First-principles data

Calculations on GaGd3O in Pm-3m with Boltzmann equation in the hybrid HSE06 yield a wave-like tunneling fraction of κL at 300 K from the Boltzmann transport equation with HSE06 of 2.18 % and a HSE06 average phonon linewidth-to-frequency ratio at 300 K of 1.5 %.
Calculations on zinc metagermanate ilmenite with Boltzmann equation in the hybrid HSE06 yield a wave-like tunneling fraction of κL at 300 K from the Boltzmann transport equation with HSE06 of 4.33 %, a highest-to-lowest directional ratio of lattice thermal conductivity κl at 300 K obtained by solving the BTE with HSE06 of 1.61, a lattice thermal conductivity along the least conductive direction at 300 K (BTE, HSE06) of 6.23 W/m·K, a phonon ⟨Γ/ω⟩ at 300 K (HSE06, BTE) of 1.86 % and a κl,avg (HSE06, T = 300 K) of 8.77 W/m·K.
With Boltzmann equation in the hybrid HSE06, we obtain for ZrVO4 in P2/c a wave-like tunneling fraction of κL at 300 K from the Boltzmann transport equation with HSE06 of 6.33 % and a phonon ⟨Γ/ω⟩ at 300 K (HSE06, BTE) of 1.90 %.
With Boltzmann equation in the hybrid HSE06, we obtain for Cu2ScTe4Y in P2/m a wave-like tunneling fraction of κL at 300 K from the Boltzmann transport equation with HSE06 of 10.80 %, a highest-to-lowest directional ratio of lattice thermal conductivity κl at 300 K obtained by solving the BTE with HSE06 of 1.83, a lattice thermal conductivity along the least conductive direction at 300 K (BTE, HSE06) of 1.22 W/m·K, a phonon ⟨Γ/ω⟩ at 300 K (HSE06, BTE) of 4.52 %, an average lattice thermal conductivity at 300 K from the Boltzmann transport equation (HSE06) of 1.65 W/m·K and a directionally averaged HSE06 κL at 300 K with 20 nm grains of 0.834 W/m·K.
Measurements on LaSc3(BO3)4 (monoclinic, C2/c) find a thermal conductivity of 3.2 W/(m K) (single crystal, 300 K, undoped). Calculations on β-LaSc3(BO3)4 in R32 with Boltzmann equation in the hybrid HSE06 yield a wave-like tunneling fraction of κL at 300 K from the Boltzmann transport equation with HSE06 of 17.00 %, a highest-to-lowest directional ratio of lattice thermal conductivity κl at 300 K obtained by solving the BTE with HSE06 of 1.01, a lattice thermal conductivity along the least conductive direction at 300 K (BTE, HSE06) of 3.47 W/m·K, a phonon ⟨Γ/ω⟩ at 300 K (HSE06, BTE) of 2.20 % and a κl,avg (HSE06, T = 300 K) of 3.48 W/m·K.
Calculations on Ga2GeTe in I-42d with Boltzmann equation in the hybrid HSE06 yield a wave-like tunneling fraction of κL at 300 K from the Boltzmann transport equation with HSE06 of 1.00 %, a highest-to-lowest directional ratio of lattice thermal conductivity κl at 300 K obtained by solving the BTE with HSE06 of 1.11, a lattice thermal conductivity along the least conductive direction at 300 K (BTE, HSE06) of 8.81 W/m·K, a phonon ⟨Γ/ω⟩ at 300 K (HSE06, BTE) of 1.00 % and a κl,avg (HSE06, T = 300 K) of 9.4 W/m·K.
With Boltzmann equation in the hybrid HSE06, we obtain for GaTe2Y3 in Immm a wave-like tunneling fraction of κL at 300 K from the Boltzmann transport equation with HSE06 of 2.14 % and a HSE06 average phonon linewidth-to-frequency ratio at 300 K of 0.7 %.
With Boltzmann equation in the hybrid HSE06, we obtain for FeGa2Se4 in P-42m a wave-like tunneling fraction of κL at 300 K from the Boltzmann transport equation with HSE06 of 0.61 % and a phonon ⟨Γ/ω⟩ at 300 K (HSE06, BTE) of 0.61 %.
Calculations on chalcopyrite As2MgSn with Boltzmann equation in the hybrid HSE06 yield a wave-like tunneling fraction of κL at 300 K from the Boltzmann transport equation with HSE06 of 0.84 %, a highest-to-lowest directional ratio of lattice thermal conductivity κl at 300 K obtained by solving the BTE with HSE06 of 1.06, a lattice thermal conductivity along the least conductive direction at 300 K (BTE, HSE06) of 13.65 W/m·K, a phonon ⟨Γ/ω⟩ at 300 K (HSE06, BTE) of 0.70 %, an average lattice thermal conductivity at 300 K from the Boltzmann transport equation (HSE06) of 13.94 W/m·K and a directionally averaged HSE06 κL at 300 K with 20 nm grains of 2.44 W/m·K.
Calculations on Mg2O8Sn3 in P6_3mc with Boltzmann equation in the hybrid HSE06 yield a wave-like tunneling fraction of κL at 300 K from the Boltzmann transport equation with HSE06 of 3.51 %, a highest-to-lowest directional ratio of lattice thermal conductivity κl at 300 K obtained by solving the BTE with HSE06 of 2.05, a lattice thermal conductivity along the least conductive direction at 300 K (BTE, HSE06) of 6.67 W/m·K, a HSE06 average phonon linewidth-to-frequency ratio at 300 K of 1.3 % and an average lattice thermal conductivity at 300 K from the Boltzmann transport equation (HSE06) of 11.36 W/m·K.
With Boltzmann equation in the hybrid HSE06, we obtain for AlAs3Ca3 in Pnma a wave-like tunneling fraction of κL at 300 K from the Boltzmann transport equation with HSE06 of 10.42 %, a highest-to-lowest directional ratio of lattice thermal conductivity κl at 300 K obtained by solving the BTE with HSE06 of 2.40, a HSE06 lattice thermal conductivity along the least conductive direction at 300 K of 1.45 W/m·K, a phonon ⟨Γ/ω⟩ at 300 K (HSE06, BTE) of 1.42 % and an average lattice thermal conductivity at 300 K from the Boltzmann transport equation (HSE06) of 2.21 W/m·K.
Calculations on AgAl3As2Te2 in P-4m2 with Boltzmann equation in the hybrid HSE06 yield a wave-like tunneling fraction of κL at 300 K from the Boltzmann transport equation with HSE06 of 2.64 %, a highest-to-lowest directional ratio of lattice thermal conductivity κl at 300 K obtained by solving the BTE with HSE06 of 2.91, a lattice thermal conductivity along the least conductive direction at 300 K (BTE, HSE06) of 1.48 W/m·K, a phonon ⟨Γ/ω⟩ at 300 K (HSE06, BTE) of 1.70 %, an average lattice thermal conductivity at 300 K from the Boltzmann transport equation (HSE06) of 3.37 W/m·K and a directionally averaged HSE06 κL at 300 K with 20 nm grains of 1.57 W/m·K.